Calculated properties

[DFT (PBEsol)] Ge segregated to the coincidence interface between Mo(110) and TiN(001), area per solute 0.84 nm², supercell with 12:10 surface cells, rotation angle 26.2°, in-plane strains in TiN of -1.9% and -4.1% (remark: the same calculation in r2SCAN missed its lab check; an idealized interface, with no sites tried inside the TiN; the fracture surfaces are metastable): ΔW_sep per solute atom (Rice-Wang), solute on the Mo fracture surface, negative for embrittlement = -1.74 eV
[r²SCAN+rVV10] rock salt AlN with Ca on 4.17% of the cation sites and Ge on 4.17% of the cation sites, stress-free, one quasi-random Al44Ca2Ge2N48 cell (remark: not checked against measurements): a = 4.080 Å
[LAK on r²SCAN geometries] InAs (F-43m) with Zr on 3.12% of the In sites (5.6×10²⁰ cm⁻³), periodic array of neutral dopants, at the undoped r2SCAN+rVV10 lattice, site symmetry 222, no spin-orbit coupling (remark: not checked against measurements; another form is close in energy, and other methods may prefer it; dopant states pin the Fermi level, so the carrier count is an estimate): mean energy of the minority-spin Zr d level in the conduction band above the valence band edge = 2.16 eV, bottom of the minority-spin Zr d level in the conduction band above the valence band edge = 1.85 eV, highest energy of the minority-spin Zr d-like states in the conduction band above the top of the valence band = 2.55 eV, electron filling of the minority-spin zirconium d level within the conduction band = 0.0 %, Zr weight of the minority-spin Zr d level in the CB = 41 %
[HSE06-D3(BJ)//r²SCAN+rVV10 with a CCSD(T) cluster correction] α-cristobalite SiO2(101) with 4.9 single silanols per nm², reaction O-AlMe(OiPr)* + H2O → O-AlMe(OH)* + iPrOH (co-reactant's ligand exchange; following O-H* + AlMe2(OiPr) → O-AlMe(OiPr)* + CH4; the grafted Al is bonded to one O and one OH of the surface), 1.63 nm² cell (remark: r2SCAN+rVV10 missed its lab check on barriers): activation energy Ea measured from the adsorbed state = 0.46 eV, transition state energy ETS referenced to the non-interacting reactants = -0.49 eV, Ea,rev (from adsorbed products) = 0.19 eV, overall ΔE‡ including the desorption step (greatest rise from any state to any that follows it) = 1.50 eV
[ωB97M(2) with measured sublimation enthalpies] gas–solid reaction Rh(CH2CHCH2)(CO)2(g) + 3 O2(g) → Rh(s) + 3 CO2(g) + 2 CO(g) + 5/2 H2(g), written per Rh(CH2CHCH2)(CO)2 molecule (remark: the same calculation in ωB97M-V missed its lab check): enthalpy of reaction at 298 K = -12.02 eV
[optB88-vdW//rev-vdW-DF2] H2O_ads → OH_ads + H_ads on aluminum-terminated NiAl(100) (remark: not checked against measurements): reaction energy for separately adsorbed reactants and products = -1.68 eV
[HSE06 ΔSCF on r²SCAN+rVV10 geometries] AlN(0001), with OH on three in four of the top Al atoms and H2O on the rest, N atom (bonded to 2 C and Hf; accepting an H bond from O; one of 3 alike) of intact adsorbed Hf(NMe2)4, coverage 1.00 per nm² (remark: its lab check passed, but had no case like this; the slab has an unscreened polarization field; the surface is metastable, as it has a lower form; the slab's own field lowers the top's lines by roughly 0.55 eV against the substrate's; at best metastable, as a reacted form is lower): EB(N 1s) (adsorbate-free surface E_vac = 0, calibrated to one experimental line) = 402.64 eV, N 1s chemical shift referenced to the substrate's own N 1s line = 0.74 eV
[LAK ΔSCF on r²SCAN geometries] amorphous phase of In-Ga-Zn-O with 1:3:2 cation stoichiometry, O atom (neighbours Ga at 1.85 Å (which has 4 O), Ga at 1.89 Å (4 O), Ga at 1.98 Å (5 O), In at 2.49 Å (6 O); 2.43 Å from the defect) at an O vacancy (charge +2; the missing O was bonded to 1 In, 2 Ga and 1 Zn; nearest metals In at 2.0 Å, Ga at 2.3 Å, Zn at 2.4 Å, Ga at 2.4 Å and In at 2.7 Å) (remark: not checked against measurements; a learned potential made the glass; includes a lasting rearrangement of the glass; without the cell's charged background, about 0.2 eV higher per unit of positive charge): O 1s chemical shift in binding energy, referenced to the average of all O sites in the defect-free film = 0.84 eV
[transition-state theory with Eckart tunneling on ωB97M-V//ωB97X-D3(BJ)] gas-phase reaction Ru(dmbd)(CO)2 + Si(CH3)(OSiH3)3 → Ru(Si(OSiH3)3)(dmbd)(CH3)(CO)2, second reactant: a molecular model of a methyl; surface modeled: a low-k organosilicate; dmbd: 2,3-dimethylbutadiene (remark: not checked against measurements; the pair has a much lower bound form, so the molecule may stay on the site instead; part of the path wasn't followed, so the barrier may be higher): log10 of the reaction efficiency k/k_coll at 100 °C in the high-pressure limit = -12.8, log10 of the reaction efficiency k/k_coll at 200 °C in the high-pressure limit = -11.8, log10 of the reaction efficiency k/k_coll at 300 °C in the high-pressure limit = -11.2, log10 of the reaction efficiency k/k_coll at 400 °C in the high-pressure limit = -10.7
[r²SCAN+rVV10] initially bare 4H-SiC(11-20) after adsorption of 14.9 F per nm², reaction F(g) → F(surface), 1.07 nm² slab cell (remark: this method missed its lab check on metals; a rebuilt layer, which a real surface needn't reach): mean reaction energy between zero coverage and this coverage = -5.33 eV
[r²SCAN+rVV10] hydrogen-terminated germanium (111) with one Ge-H bond per top-layer atom, etch step (*Ge)GeH3 → *GeH + GeH2(g) (GeH2 leaving; once the site has reacted with 2 H2), A_cell = 1.25 nm² (remark: this method missed its lab check on desorption; may include the relief of strain in an etched pit): rxn energy (to sep. products) = 1.99 eV
[rev-vdW-DF2] SiH3Cl adsorbate on Si-terminated TaSi2(10-12) bearing 15.7 F atoms nm⁻², slab cell with a surface area of 1.53 nm² (remark: this method missed its lab check on clean surfaces; the surface itself rearranges; the layer rearranges into a lower form than its reference; an adsorbed state may be short-lived; it may split as it lands; the layer has a lower arrangement that the search missed; the search may have missed a lower arrangement of the layer; may include a further rebuilding of the surface): Ead (negative = bound) = -0.38 eV
[transition-state theory with Eckart tunneling on ωB97M-V//ωB97X-D3(BJ)] gas-phase reaction MoO2(acac)2 + SiH3NHSiH3 → MoO(N(SiH3)2)(acac)2(OH), second reactant: a molecular model of an imide bridge; surface modeled: silicon nitride; acac: acetylacetonate (remark: not checked against measurements; part of the path wasn't followed, so the barrier may be higher): log10 of the reaction efficiency k/k_coll at 100 °C in the high-pressure limit = -24.0, log10 of the reaction efficiency k/k_coll at 200 °C in the high-pressure limit = -20.6, log10 of the reaction efficiency k/k_coll at 300 °C in the high-pressure limit = -18.3, log10 of the reaction efficiency k/k_coll at 400 °C in the high-pressure limit = -16.6
[r²SCAN+rVV10] Si/C co-substituted wurtzite Al0.75Sc0.25N (8.33% of cation sites Si, 8.33% of anion sites C), zero stress, single Al32Sc12Si4C4N44 SQS, homogeneous polarization switching via the nonpolar h-BN-like phase: average relative displacement of anions and cations on polarization reversal = 1.070 Å, anion effective charge Z_eff averaged over its displacement = -3.09 e
[optB86b-vdW on r²SCAN geometries] Ti2CN [I41/amd, no. 141], nitrogen-site bismuth, chemically ordered alloy (remark: not checked against measurements): E_sol(Bi) vs. bulk Bi and N2 = 11.46 eV
[r²SCAN with HSE06 band edges] ordered In0.125Al0.875N [Cm, no. 8], gold in an interstitial position, chemically ordered alloy (remark: a lower state may be missing; a further charge may be stable): most positive stable charge = 1 e, lower end of the stable charge-state range = 0.00 e